{"compound": "Al₂AsP", "space_group": "P4̄m2", "method": "RPBE", "remark": "doubtful: it includes the strain energy of another functional's geometry", "alloy formation enthalpy from the F4̄3m parent compounds AlAs and AlP [meV per atom]": 8.170}